Calculated properties

Sr2AgZn (P4/mmm) by HSE12 → calculated band-gap energy 0.00 eV